Computed values

Compound  System  Method  Remark  Work of adhesion (W_adh) between the lower Al3Sc slab and the upper CoSi2 slab [J/m²]
the L12 Al3Sc(111) / Si-terminated fluorite CoSi2(111) junction  listed from the bottom up, matched at 3:7 surface cells, strained by up to 0.3%, each crystal's close-packed rows turned from the last one's by 11°  r2SCAN  this method missed its lab check; an idealized interface  2.31